Simulation summary

HfO$_{2}$ (amorphous, 6.7 surface OH per nm²), surface Hf atom (bonded to 6 O, and to O of the adsorbate; 3.3 Å below the adsorbate-free surface's top heavy atom; one of 2 alike) beside intact adsorbed Ti(OMe)4, coverage = 0.84/nm2 | r2SCAN ΔSCF on r2SCAN+rVV10 geometries (remark: its lab check passed, but had no case like this; one small patch, and a learned potential made the glass; a bond of the surface opens; less sure for a transition metal in a compound) | core-level Hf 4f7/2 binding-energy shift (relative to the substrate's own line): -0.02 eV | initial-state part of the Hf 4f7/2 shift (relative to the substrate's own line): -0.04 eV | final-state (screening) part of the Hf 4f7/2 shift (relative to the substrate's own line): 0.02 eV